Relaxed structures from a DFT study of these cases:
- an O vacancy with added F near the interface of amorphous HfO2 on amorphous SiO2
- an O vacancy near the interface of amorphous HfO2 on amorphous SiO2

They can include metastable forms and reference structures, such as a clean host or a free molecule. Learned potentials proposed many of the starting structures, and made any amorphous part.

A periodic cell (Hf40O149Si35, charge +1, net moment 1 μB), relaxed in HSE06:
224
Lattice="11 0 0 0 11 0 0 0 24.3671" pbc="T T T"
O 7.035 3.616 0.146
Hf 8.009 7.345 0.141
Si 8.036 2.323 0.214
Hf 3.249 10.713 0.301
O 0.81 8.588 0.509
O 1.147 3.271 0.576
O 7.093 1.169 0.939
Hf 4.317 7.56 0.947
O 9.341 2.777 1.1
Hf 10.585 4.657 1.132
O 8.706 5.729 1.343
O 6.231 8.044 1.272
Hf 10.796 10.178 1.254
O 1.508 0.231 1.392
O 9.024 8.652 1.463
Hf 7.329 10.052 1.547
O 3.934 0.829 1.918
O 3.425 9.252 1.897
O 9.171 0.14 2.036
Hf 2.246 2.154 2.1
O 0.531 5.953 2.344
O 4.25 3.268 2.409
O 3.365 6.679 2.495
Hf 5.691 1.867 2.639
O 7.423 2.895 2.948
O 5.832 10.747 2.902
Hf 7.807 4.89 3.011
O 0.203 9.049 3.015
O 0.319 1.805 3.141
Hf 9.303 1.889 3.144
O 1.918 3.857 3.224
O 9.789 4.14 3.233
Hf 1.627 7.588 3.309
O 5.877 5.426 3.437
O 7.638 9.231 3.407
Hf 3.799 4.909 3.542
Hf 3.663 10.451 3.538
Hf 9.361 8.257 3.551
O 2.587 1.091 3.999
O 8.213 6.62 4.056
Hf 0.361 4.966 4.332
O 8.264 0.579 4.421
O 2.748 8.777 4.503
O 5.464 1.641 4.609
O 10.862 7.032 4.571
O 2.15 6.013 4.678
Hf 6.645 10.211 4.864
Hf 1.088 1.885 5.116
O 4.647 10.237 5.237
O 9.96 2.327 5.267
O 3.938 3.913 5.313
O 7.518 4.405 5.256
Hf 6.513 6.306 5.339
O 6.123 8.268 5.386
O 9.332 8.939 5.503
O 4.498 6.346 5.591
O 1.297 3.811 5.745
O 0.319 0.136 5.873
O 10.136 5.184 6.107
Hf 9.232 0.321 6.178
Hf 4.134 8.415 6.171
Hf 4.503 2.197 6.264
Hf 8.849 3.643 6.458
Hf 9.893 7.207 6.456
Hf 2.808 5.203 6.563
O 2.503 1.639 6.67
O 7.334 10.627 6.726
O 7.904 6.597 6.931
O 8.373 1.829 7.18
O 0.572 7.98 7.214
O 2.821 9.798 7.326
Hf 0.847 9.981 7.447
O 4.934 0.607 7.521
O 5.971 2.909 7.516
O 3.228 7.027 7.538
O 3.457 3.726 7.929
O 5.101 8.783 7.938
O 9.844 10.407 7.929
O 1.291 5.486 7.992
Hf 6.795 0.965 8.232
O 0.125 2.943 8.238
O 5.644 5.76 8.341
Hf 1.942 2.21 8.508
O 8.739 4.177 8.49
O 1.04 0.399 8.914
Hf 7.685 6.047 8.883
Hf 4.047 10.403 8.947
O 9.719 6.588 8.96
Hf 1.797 7.292 8.968
Hf 10.803 4.664 9.143
Hf 5.146 3.922 9.159
Hf 4.848 7.425 9.378
O 3.487 1.391 9.547
O 8.493 1.165 9.631
O 0.496 8.854 9.588
O 6.131 10.488 9.595
O 3.19 8.661 9.667
O 6.943 7.651 9.757
Hf 10.162 10.969 9.877
O 6.095 2.247 9.999
O 3.364 6.146 10.096
O 6.889 4.65 10.207
Hf 8.073 3.024 10.365
O 0.828 6.087 10.491
O 9.115 9.349 10.65
Hf 10.33 7.657 10.773
O 3.956 3.757 10.881
O 9.886 3.859 10.854
Hf 7.086 9.375 10.959
O 10.693 1.197 11.318
O 5.144 8.406 11.287
O 3.97 10.698 11.312
Hf 4.25 1.768 11.451
Hf 2.498 5.05 11.531
O 8.874 6.645 11.775
O 7.419 10.911 12.135
Si 4.204 9.378 12.207
O 2.57 2.085 12.432
O 8.248 2.392 12.377
O 0.333 7.831 12.442
Hf 10.36 2.684 12.509
O 5.697 1.802 12.81
O 7.227 8.204 12.945
Si 7.182 1.235 12.989
O 0.835 4.261 13.015
O 2.947 8.717 12.975
O 3.393 5.857 13.097
Si 8.359 7.042 13.23
O 5.226 9.786 13.435
Si 1.932 1.522 13.811
O 2.139 10.941 13.86
O 0.366 1.821 13.95
Si 0.043 7.66 14.004
O 7.736 5.814 14.075
Si 6.171 8.69 14.141
O 9.437 7.79 14.18
O 9.656 4.109 14.316
Si 2.298 9.428 14.301
Si 4.304 6.059 14.416
O 5.349 7.331 14.407
O 7.597 0.953 14.525
Si 0.262 4.646 14.514
O 5.071 4.642 14.637
O 0.434 6.227 14.636
O 0.895 8.788 14.761
O 2.789 2.221 14.972
Si 8.371 4.781 15.149
O 7.11 9.414 15.244
O 3.292 9.329 15.561
O 7.214 3.821 15.748
Si 7.747 10.87 15.709
O 3.483 6.314 15.8
O 0.707 3.99 15.905
Si 5.593 3.918 15.996
O 9.287 10.931 16.23
O 4.951 2.463 16.313
Si 3.394 2.025 16.444
O 9.108 5.517 16.369
O 0.334 1.505 16.872
O 6.914 0.294 17.012
O 3.082 0.54 16.964
Si 3.364 9.965 17.04
Si 0.92 3.003 17.179
O 5.085 4.831 17.248
Si 4.219 6.213 17.248
O 2.518 2.972 17.43
Si 10.053 0.69 17.454
O 5.331 7.357 17.49
O 4.841 9.866 17.581
Si 8.948 5.747 17.962
O 2.441 9.101 18.036
Si 6.21 10.401 18.141
O 9.177 1.823 18.244
O 7.649 6.591 18.236
O 3.115 6.485 18.393
O 0.175 3.5 18.53
O 10.232 6.551 18.485
Si 6.462 7.548 18.627
O 7.025 9.063 18.556
O 10.43 10.597 18.585
O 8.721 4.347 18.716
Si 9.689 3.122 19.078
Si 2.626 7.881 19.092
O 6.005 0.306 19.44
O 1.218 7.61 19.758
Si 10.678 7.236 19.872
O 5.932 7.132 20.099
Si 9.922 10.209 20.077
O 9.867 8.603 20.189
O 3.657 8.341 20.265
O 8.46 10.807 20.386
Si 7.033 0.501 20.655
O 9.638 2.902 20.691
O 7.187 2.084 20.847
O 10.435 6.176 21.078
Si 4.748 7.512 21.138
O 10.956 10.862 21.145
Si 8.341 2.849 21.665
O 3.985 6.215 21.733
O 6.36 10.88 21.965
O 7.785 4.303 22.081
O 5.428 8.43 22.305
O 1.014 7.505 22.545
Si 0.438 0.281 22.616
O 0.988 1.82 22.621
Si 10.644 6.58 22.636
O 2.591 4.063 22.808
O 5.187 4.151 22.756
Si 3.873 5.092 22.915
Si 6.105 9.722 23.022
O 1.741 10.242 22.982
O 8.566 2.034 23.066
O 9.396 7.434 23.149
Si 6.667 4.573 23.23
Si 1.62 8.614 23.505
Si 1.928 2.779 23.551
O 10.809 5.352 23.68
O 6.724 6.104 23.657
O 7.462 9.351 23.848
O 10.421 10.923 23.787
O 3.191 8.551 23.872
O 3.012 1.778 24.232
O 5.164 10.319 24.201
O 3.904 5.881 24.319

A periodic cell (Hf40O149Si35), relaxed in HSE06:
224
Lattice="11 0 0 0 11 0 0 0 24.3671" pbc="T T T"
O 6.936 3.689 0.103
Hf 8.001 7.353 0.127
Si 7.892 2.374 0.189
Hf 3.279 10.812 0.153
O 1.142 3.252 0.519
O 0.687 8.796 0.496
Hf 4.294 7.667 0.816
O 6.942 1.27 0.958
O 9.242 2.807 1.014
Hf 10.564 4.638 1.114
O 1.626 0.285 1.196
O 6.213 8.047 1.188
O 8.71 5.826 1.44
O 8.964 8.707 1.39
Hf 10.787 10.467 1.356
Hf 7.216 10.083 1.472
O 3.96 0.935 1.806
O 3.398 9.306 1.831
O 8.955 0.154 1.954
Hf 2.188 2.109 2.014
O 0.658 5.878 2.232
O 3.463 6.757 2.409
O 4.167 3.429 2.487
Hf 5.629 1.992 2.658
O 0.121 1.363 2.8
O 0.197 9.161 2.942
O 5.787 10.811 2.902
O 7.361 3.046 2.953
Hf 9.219 1.9 3.062
O 9.822 4.136 3.171
Hf 7.913 4.998 3.196
Hf 1.649 7.668 3.167
O 1.465 3.437 3.345
O 7.529 9.2 3.317
Hf 9.331 8.344 3.4
Hf 3.707 10.481 3.449
Hf 4.069 5.158 3.609
O 6.018 5.58 3.581
O 2.509 1.021 3.844
Hf 0.428 5.006 4.263
O 8.383 6.716 4.289
O 10.959 7.136 4.349
O 8.183 0.635 4.355
O 2.765 8.786 4.425
O 2.236 6.004 4.512
O 5.387 1.696 4.603
Hf 6.644 10.191 4.833
Hf 1.146 2.006 4.969
O 10.023 2.345 5.1
O 4.648 10.238 5.196
O 3.983 3.936 5.263
O 9.338 9.132 5.305
O 7.665 4.482 5.386
O 6.161 8.246 5.435
O 4.513 6.358 5.495
O 0.307 0.214 5.697
O 1.372 3.911 5.729
Hf 6.595 6.293 5.699
O 10.218 5.308 5.942
Hf 9.222 0.356 6.067
Hf 4.156 8.426 6.09
Hf 9.914 7.329 6.166
Hf 4.517 2.257 6.31
O 2.498 1.656 6.53
Hf 9.112 3.642 6.488
Hf 2.852 5.202 6.502
O 7.319 10.706 6.676
O 8.141 6.877 7.009
O 8.439 1.869 7.144
O 0.508 8.146 7.067
Hf 0.826 10.169 7.269
O 2.76 9.693 7.432
O 3.333 7.037 7.459
O 4.924 0.636 7.558
O 5.994 2.924 7.564
O 0.109 3.099 7.831
O 1.304 5.646 7.809
O 5.132 8.871 7.829
O 9.84 10.415 7.815
O 3.496 3.727 7.878
O 5.991 5.841 7.931
Hf 6.833 1.025 8.226
Hf 1.905 2.272 8.434
O 8.919 4.348 8.365
O 0.93 0.545 8.745
Hf 1.782 7.551 8.655
Hf 7.896 6.094 8.894
Hf 10.948 4.699 9
Hf 4.106 10.399 8.962
O 9.905 6.593 9.142
Hf 5.199 4.053 9.209
Hf 5.023 7.459 9.237
O 3.362 1.342 9.532
O 0.509 9.014 9.583
O 6.216 10.468 9.553
O 8.504 1.175 9.663
O 7.02 7.666 9.747
O 3.303 8.515 9.676
O 4.103 5.804 9.814
Hf 10.188 10.886 9.829
O 6.03 2.264 10.055
O 6.99 4.657 10.1
O 1.261 6.339 10.233
Hf 8.072 2.948 10.576
O 9.984 3.763 10.738
O 9.188 9.299 10.721
Hf 10.525 7.639 10.799
O 3.993 3.732 10.996
Hf 7.149 9.38 10.971
O 4.111 10.681 11.235
O 10.84 0.973 11.305
O 5.208 8.397 11.3
Hf 4.21 1.776 11.419
Hf 2.837 5.431 11.448
Hf 0.541 2.811 11.533
O 8.976 6.596 11.682
O 1.474 4.385 12.24
Si 4.272 9.399 12.21
O 7.338 10.885 12.207
O 7.893 2.456 12.418
O 0.592 7.326 12.441
O 2.389 1.757 12.457
O 5.473 1.626 12.917
O 2.837 9.086 12.897
Si 7.031 1.224 13.049
O 7.381 8.129 12.964
O 3.666 6.244 13.08
Si 8.459 6.881 13.162
O 5.27 9.651 13.494
Si 1.778 1.481 13.941
O 0.59 2.655 14.019
O 7.751 5.658 13.951
Si 0.24 7.089 13.981
O 9.648 7.395 14.134
O 1.295 10.933 14.057
Si 6.344 8.652 14.158
Si 2.032 9.478 14.263
O 0.514 5.55 14.484
Si 4.416 6.188 14.495
O 7.494 0.983 14.586
O 5.601 7.312 14.637
O 9.474 3.872 14.693
O 4.963 4.664 14.699
O 1.049 8.281 14.737
Si 0.071 4.024 14.859
O 2.832 1.826 15.078
Si 8.272 4.806 15.235
O 7.308 9.412 15.207
O 3.095 9.668 15.449
Si 7.837 10.886 15.697
O 7.098 3.938 15.916
O 3.543 6.476 15.852
Si 5.491 3.929 16.049
O 9.401 10.988 16.143
O 4.982 2.417 16.292
O 0.475 3.835 16.399
O 8.881 5.775 16.381
Si 3.48 1.906 16.551
Si 3.461 9.95 16.977
O 7.082 0.185 17.087
O 0.505 1.28 17.071
O 5.015 9.65 17.175
O 3.34 0.512 17.312
O 4.857 4.729 17.314
Si 4.159 6.189 17.332
Si 10.091 0.582 17.49
Si 1.003 2.781 17.501
O 2.606 2.903 17.48
O 5.382 7.165 17.692
Si 8.995 5.764 17.988
O 2.57 9.062 17.968
Si 6.24 10.208 18.032
O 9.249 1.751 18.25
O 3.028 6.479 18.448
O 10.261 6.637 18.459
O 7.062 8.909 18.543
O 9.045 4.274 18.556
O 7.688 6.375 18.648
O 10.283 10.427 18.6
Si 6.511 7.412 18.801
O 0.373 3.121 18.947
Si 2.616 7.917 19.104
Si 9.764 2.994 19.163
O 5.839 0.071 19.332
O 1.178 7.794 19.755
Si 10.673 7.277 19.883
Si 9.764 10.158 20.116
O 5.948 7.176 20.291
O 3.662 8.393 20.257
O 9.773 8.559 20.301
O 8.276 10.721 20.359
Si 6.826 0.387 20.566
O 6.967 1.977 20.749
O 9.433 2.812 20.728
O 10.515 6.16 21.051
Si 4.67 7.535 21.196
O 10.737 10.925 21.159
Si 8.085 2.761 21.615
O 3.838 6.236 21.658
O 6.13 10.787 21.883
O 7.568 4.242 21.968
O 0.896 1.899 22.523
O 5.28 8.375 22.458
Si 0.321 0.37 22.594
Si 10.628 6.577 22.623
O 0.964 7.547 22.598
O 2.463 4.14 22.733
O 5.053 4.211 22.751
Si 3.742 5.152 22.87
O 1.624 10.326 22.869
O 8.298 1.977 23.027
Si 6.071 9.68 23.023
O 9.342 7.394 23.086
Si 6.551 4.612 23.182
Si 1.879 2.809 23.449
Si 1.492 8.75 23.501
O 6.699 6.137 23.591
O 10.759 5.341 23.66
O 7.475 9.354 23.745
O 10.375 0.111 23.842
O 3.085 8.71 23.819
O 3.04 1.814 23.994
O 3.78 5.991 24.235
O 5.242 10.28 24.293

A periodic cell (Hf40O149Si35, charge -1, net moment 1 μB), relaxed in HSE06:
224
Lattice="11 0 0 0 11 0 0 0 24.3671" pbc="T T T"
O 6.934 3.713 0.101
Hf 8.017 7.34 0.142
Hf 3.279 10.823 0.138
Si 7.861 2.378 0.197
O 0.608 8.755 0.431
O 1.171 3.194 0.517
Hf 4.291 7.68 0.826
O 6.885 1.288 0.949
O 9.218 2.805 1.009
O 1.582 0.203 1.1
Hf 10.563 4.619 1.12
O 6.221 8.02 1.203
Hf 10.709 10.417 1.302
O 8.732 5.812 1.443
O 8.965 8.712 1.399
Hf 7.178 10.07 1.488
O 3.868 0.962 1.833
O 8.89 0.156 1.925
O 3.378 9.288 1.863
Hf 1.999 1.976 2.069
O 0.681 5.829 2.239
O 3.49 6.752 2.413
O 4.28 3.506 2.523
O 0.062 1.278 2.63
Hf 5.605 2.007 2.669
O 0.208 9.142 2.908
O 5.755 10.797 2.892
O 7.363 3.031 2.971
Hf 9.208 1.887 3.064
O 9.836 4.111 3.17
Hf 7.938 4.986 3.227
Hf 1.679 7.663 3.18
O 7.539 9.211 3.334
O 1.409 3.334 3.408
Hf 9.346 8.345 3.422
Hf 3.692 10.468 3.475
Hf 4.129 5.18 3.641
O 6.072 5.627 3.622
O 2.411 0.94 3.892
Hf 0.461 4.986 4.275
O 8.427 6.714 4.287
O 8.202 0.63 4.364
O 0 7.135 4.357
O 2.776 8.764 4.449
O 2.268 5.988 4.503
O 5.355 1.662 4.611
Hf 6.644 10.207 4.848
Hf 1.208 2.015 5.133
O 10.078 2.321 5.083
O 4.649 10.22 5.208
O 4.021 3.935 5.284
O 9.382 9.129 5.312
O 7.711 4.484 5.389
O 6.191 8.251 5.443
O 4.544 6.364 5.524
O 0.336 0.212 5.747
Hf 6.644 6.302 5.727
O 1.429 3.946 5.761
O 10.248 5.305 5.929
Hf 9.251 0.32 6.084
Hf 4.191 8.417 6.12
Hf 9.984 7.334 6.186
Hf 4.528 2.249 6.352
Hf 9.165 3.622 6.495
Hf 2.902 5.208 6.534
O 2.545 1.637 6.616
O 7.356 10.684 6.679
O 8.197 6.901 7.01
O 8.466 1.857 7.133
O 0.539 8.21 7.089
Hf 0.874 10.238 7.354
O 4.998 0.605 7.533
O 3.403 7.025 7.517
O 2.793 9.664 7.467
O 6.025 2.922 7.57
O 0.134 3.097 7.792
O 1.309 5.719 7.765
O 5.185 8.862 7.834
O 9.872 10.432 7.849
O 3.539 3.75 7.904
O 6.05 5.845 7.921
Hf 6.874 1.041 8.244
O 8.938 4.365 8.332
Hf 1.935 2.372 8.625
Hf 1.818 7.591 8.651
O 0.949 0.585 8.835
Hf 7.938 6.098 8.897
Hf 10.987 4.715 8.967
Hf 4.166 10.396 8.965
O 9.933 6.623 9.149
Hf 5.261 4.034 9.233
Hf 5.057 7.451 9.252
O 3.498 1.315 9.496
O 0.55 9.037 9.618
O 6.257 10.467 9.567
O 8.539 1.179 9.669
O 3.352 8.515 9.7
O 7.052 7.666 9.758
O 4.192 5.788 9.86
Hf 10.214 10.914 9.885
O 6.106 2.268 10.046
O 7.047 4.661 10.114
O 1.304 6.368 10.224
Hf 8.133 2.949 10.609
O 10.021 3.774 10.687
Hf 10.558 7.643 10.803
O 9.219 9.296 10.751
O 3.986 3.692 10.955
Hf 7.181 9.376 10.98
O 4.121 10.658 11.246
O 5.247 8.389 11.325
O 10.751 0.995 11.398
Hf 4.159 1.748 11.43
Hf 0.633 2.788 11.446
Hf 2.829 5.413 11.421
O 9.002 6.598 11.692
Si 4.288 9.381 12.22
O 7.34 10.88 12.226
O 1.54 4.329 12.273
O 7.891 2.46 12.449
O 2.391 1.698 12.506
O 0.615 7.284 12.452
O 5.461 1.625 12.904
O 2.85 9.072 12.91
Si 7.016 1.226 13.049
O 7.407 8.123 12.985
O 3.673 6.233 13.063
Si 8.482 6.872 13.168
O 5.272 9.636 13.517
Si 1.748 1.444 13.973
O 7.765 5.646 13.951
Si 0.259 7.051 13.99
O 0.587 2.62 14.082
O 1.269 10.89 14.085
O 9.67 7.372 14.151
Si 6.351 8.634 14.163
Si 2.036 9.451 14.274
O 0.519 5.512 14.499
Si 4.416 6.173 14.476
O 7.443 0.976 14.602
O 5.612 7.287 14.632
O 9.468 3.852 14.735
O 4.951 4.645 14.691
O 1.075 8.237 14.751
Si 0.07 3.988 14.88
O 2.817 1.763 15.11
Si 8.265 4.796 15.243
O 7.3 9.396 15.228
O 3.097 9.659 15.463
Si 7.808 10.881 15.703
O 3.55 6.47 15.841
O 7.083 3.931 15.919
Si 5.476 3.911 16.041
O 9.376 10.998 16.138
O 4.971 2.4 16.294
O 0.464 3.825 16.432
O 8.848 5.777 16.397
Si 3.474 1.879 16.568
Si 3.456 9.933 16.991
O 7.062 0.165 17.104
O 0.492 1.258 17.091
O 5.003 9.606 17.203
O 3.36 0.492 17.349
O 4.834 4.705 17.307
Si 4.161 6.176 17.319
Si 10.07 0.566 17.491
Si 0.995 2.761 17.518
O 2.598 2.874 17.5
O 5.404 7.125 17.685
Si 8.987 5.746 18
O 2.545 9.053 17.972
Si 6.232 10.177 18.048
O 9.237 1.729 18.27
O 3.034 6.475 18.437
O 10.255 6.62 18.465
O 7.065 8.881 18.548
O 9.05 4.251 18.55
O 10.238 10.388 18.581
O 7.693 6.347 18.696
Si 6.511 7.384 18.812
O 0.368 3.091 18.97
Si 2.606 7.903 19.102
Si 9.757 2.973 19.176
O 5.823 0.029 19.354
O 1.172 7.764 19.754
Si 10.665 7.255 19.892
Si 9.745 10.139 20.109
O 5.929 7.163 20.295
O 3.651 8.385 20.253
O 9.774 8.542 20.312
O 8.253 10.684 20.375
Si 6.809 0.361 20.585
O 6.954 1.953 20.744
O 9.412 2.802 20.738
O 10.505 6.137 21.056
O 10.723 10.94 21.116
Si 4.65 7.524 21.198
Si 8.059 2.749 21.618
O 3.815 6.225 21.65
O 6.114 10.783 21.912
O 7.542 4.233 21.951
O 0.869 1.891 22.515
O 5.256 8.369 22.457
Si 0.303 0.356 22.565
Si 10.646 6.552 22.63
O 0.992 7.507 22.576
O 2.459 4.126 22.744
O 5.044 4.225 22.757
O 1.59 10.297 22.817
Si 3.725 5.153 22.878
O 8.259 1.973 23.032
Si 6.065 9.656 23.038
O 9.364 7.373 23.103
Si 6.545 4.625 23.178
Si 1.895 2.768 23.433
Si 1.473 8.739 23.479
O 6.713 6.152 23.568
O 10.776 5.312 23.66
O 7.473 9.328 23.742
O 10.331 0.091 23.792
O 3.072 1.735 23.842
O 3.06 8.725 23.834
O 3.769 6.014 24.226
O 5.243 10.228 24.328

A periodic cell (Hf40O149Si35, charge -2), relaxed in HSE06:
224
Lattice="11 0 0 0 11 0 0 0 24.3671" pbc="T T T"
O 6.872 3.642 0.127
Si 7.845 2.33 0.216
Hf 7.962 7.331 0.183
Hf 3.25 10.758 0.167
O 1.123 3.224 0.537
O 0.625 8.749 0.507
O 6.883 1.215 0.948
Hf 4.261 7.613 0.868
O 9.204 2.773 1.001
Hf 10.506 4.613 1.132
O 1.604 0.193 1.222
O 8.661 5.745 1.347
O 6.183 8.043 1.252
Hf 10.749 10.418 1.42
O 8.897 8.631 1.515
Hf 7.222 10.049 1.559
O 3.915 0.861 1.812
O 3.402 9.256 1.831
O 8.924 0.156 1.975
Hf 2.138 2.045 2.049
O 0.566 5.857 2.299
O 3.354 6.698 2.398
O 4.058 3.294 2.462
O 0.108 1.327 2.725
Hf 5.588 1.93 2.662
O 7.334 2.941 2.948
O 5.755 10.78 2.908
O 0.152 9.072 2.991
Hf 9.248 1.916 3.116
O 9.744 4.144 3.088
Hf 7.764 4.955 3.089
O 5.856 5.424 3.124
Hf 1.597 7.568 3.244
O 1.466 3.41 3.385
O 7.601 9.333 3.478
Hf 3.651 10.421 3.463
Hf 3.99 5.048 3.552
Hf 9.299 8.282 3.586
O 2.496 0.995 3.881
O 8.177 6.672 4.128
Hf 0.326 4.896 4.326
O 2.767 8.721 4.434
O 8.305 0.683 4.469
O 2.205 5.943 4.526
O 10.953 7.06 4.52
O 5.441 1.604 4.641
Hf 6.587 10.334 4.904
O 10.174 2.677 5.011
Hf 1.209 2.064 5.072
O 3.945 3.86 5.218
O 4.583 10.216 5.209
O 7.513 4.508 5.293
O 6.175 8.298 5.401
O 4.605 6.298 5.46
O 9.452 8.985 5.492
O 0.28 0.318 5.621
O 1.413 3.939 5.816
Hf 6.737 6.392 5.789
O 10.114 5.231 5.95
Hf 4.22 8.378 6.099
Hf 9.286 0.034 6.166
Hf 4.518 2.218 6.351
Hf 8.944 3.632 6.411
Hf 2.883 5.22 6.482
Hf 10.284 7.245 6.492
O 2.48 1.467 6.643
O 7.403 10.557 6.736
O 8.307 6.921 6.998
O 8.568 1.773 7.063
O 0.689 8.576 7.105
Hf 1.177 10.644 7.271
O 6.086 2.948 7.424
O 5.112 0.597 7.46
O 1.089 6.047 7.482
O 3.431 6.985 7.514
O 2.918 9.67 7.491
O 3.61 3.77 7.836
O 5.258 8.812 7.802
O 6.169 5.865 7.908
O 10.163 10.552 7.899
O 0.398 3.119 7.998
Hf 6.983 1.103 8.231
O 8.995 4.351 8.291
Hf 1.879 7.806 8.581
Hf 2.124 2.505 8.863
Hf 0.1 4.787 8.949
Hf 8.019 6.114 8.919
O 1.167 0.634 8.984
O 9.997 6.761 9.013
Hf 4.316 10.414 8.959
Hf 5.411 4.04 9.173
Hf 5.13 7.469 9.278
O 3.754 1.329 9.449
O 6.343 10.492 9.532
O 8.683 1.147 9.639
O 3.447 8.549 9.697
O 6.417 2.339 9.833
O 7.121 7.697 9.753
O 0.669 9.079 9.81
O 4.34 5.777 9.852
Hf 10.4 10.934 9.937
O 7.158 4.698 10.127
O 1.36 6.392 10.075
Hf 8.294 2.94 10.573
O 10.147 3.893 10.649
O 4.09 3.63 10.772
Hf 10.633 7.648 10.774
O 9.302 9.319 10.768
Hf 7.273 9.42 10.954
O 4.099 10.667 11.234
Hf 2.841 5.344 11.256
O 5.311 8.448 11.324
O 10.719 1.106 11.447
Hf 3.879 1.731 11.458
Hf 0.731 2.84 11.519
O 9.023 6.603 11.617
Si 4.304 9.404 12.214
O 7.281 10.914 12.206
O 7.874 2.476 12.402
O 1.792 4.24 12.403
O 0.684 7.146 12.4
O 2.263 1.555 12.652
O 5.383 1.702 12.804
O 3.707 6.272 12.902
O 7.466 8.159 12.941
O 2.864 9.119 12.943
Si 6.928 1.285 12.985
Si 8.513 6.878 13.099
O 5.271 9.655 13.525
O 7.799 5.666 13.908
Si 0.293 6.974 13.935
Si 1.591 1.355 14.09
O 0.464 2.563 14.139
O 9.718 7.368 14.067
Si 6.374 8.639 14.101
O 1.145 10.79 14.208
Si 4.411 6.201 14.328
Si 2.028 9.406 14.312
O 0.472 5.441 14.479
O 5.653 7.265 14.508
O 7.331 1.005 14.56
O 4.89 4.657 14.585
O 1.121 8.13 14.724
O 9.397 3.841 14.837
Si 0.002 3.949 14.921
O 2.652 1.713 15.222
Si 8.208 4.843 15.247
O 7.285 9.4 15.199
O 3.054 9.652 15.534
O 3.584 6.561 15.717
Si 7.689 10.917 15.671
O 6.991 4.005 15.893
Si 5.382 3.942 15.952
O 9.236 0.05 16.188
O 4.892 2.428 16.211
O 8.762 5.837 16.41
O 0.453 3.833 16.464
Si 3.43 1.89 16.603
O 6.844 0.154 17.029
O 0.41 1.271 17.102
Si 3.377 9.944 17.066
O 4.683 4.71 17.202
Si 4.202 6.253 17.189
O 3.435 0.507 17.396
O 4.867 9.466 17.396
Si 9.989 0.583 17.518
Si 0.953 2.756 17.55
O 5.588 7.011 17.509
O 2.556 2.844 17.58
Si 8.981 5.759 18.004
O 2.373 9.178 18.059
Si 6.152 10.152 18.066
O 9.16 1.725 18.327
O 3.136 6.65 18.33
O 9.01 4.244 18.507
O 10.295 6.574 18.451
O 7.057 8.888 18.523
O 10.225 10.41 18.602
O 7.772 6.402 18.811
Si 6.527 7.374 18.758
O 0.314 3.085 18.995
Si 2.584 7.966 19.11
Si 9.703 2.988 19.195
O 5.827 0.025 19.379
O 1.196 7.638 19.787
Si 10.665 7.21 19.893
Si 9.752 10.125 20.131
O 5.811 7.145 20.177
O 3.598 8.436 20.291
O 9.801 8.524 20.283
O 8.259 10.668 20.39
Si 6.822 0.358 20.599
O 6.96 1.954 20.743
O 9.383 2.857 20.763
O 10.447 6.118 21.068
Si 4.617 7.534 21.18
O 10.714 10.893 21.181
Si 8.035 2.759 21.648
O 3.793 6.231 21.66
O 6.143 10.791 21.931
O 7.509 4.233 22.007
O 5.306 8.361 22.402
Si 0.289 0.324 22.635
O 0.851 1.859 22.551
Si 10.57 6.548 22.642
O 0.898 7.53 22.594
O 2.429 4.096 22.729
O 5.008 4.2 22.751
Si 3.691 5.133 22.871
O 1.592 10.278 22.887
O 8.243 1.952 23.039
Si 6.065 9.654 23.048
O 9.279 7.358 23.104
Si 6.494 4.598 23.231
Si 1.847 2.771 23.473
Si 1.451 8.701 23.529
O 6.626 6.122 23.647
O 10.741 5.313 23.66
O 3.046 8.636 23.833
O 7.458 9.332 23.79
O 10.344 0.057 23.879
O 3.002 1.757 23.985
O 3.723 5.957 24.238
O 5.19 10.228 24.28
